compound & space group & case & functional & surface energy [J m⁻²] \\
\hline
Ag3F4 & P63/m, no. 176 & (10-10) facet, outermost layer Ag, subsurface AgF2 & r2SCAN & 0.36 \\
CrF4 (chromium tetrafluoride) & C2/c, no. 15 & (310) facet, outermost layer F, subsurface F and 2 F & r2SCAN+U+rVV10 & 0.27 \\
NiGaGe & F-43m & (110) surface, ending in half a plane of NiGaGe over NiGaGe & r2SCAN & 1.28 \\
CaMg2Ni9 & R-3m, no. 166 & (10-11) facet, outermost layer half a layer of Ca, subsurface Ni & r2SCAN & 1.75 \\
KAs4O6(N3) & P6/mmm & (11-20) surface, ending in half a plane of O over KAs4O2N3 & r2SCAN & 0.31 \\
ordered In0.5Al0.5P & I-42d, no. 122 & (110) facet, outermost layer P, subsurface InAl & r2SCAN & 0.87 \\
Ru4Si3 & Pnma, no. 62 & (001) facet, outermost layer RuSi, subsurface RuSi and Ru & r2SCAN & 2.33 \\
Br3CdTl & Pnma, no. 62 & (102) facet, outermost layer Tl, subsurface Br & r2SCAN+rVV10 & 0.28 \\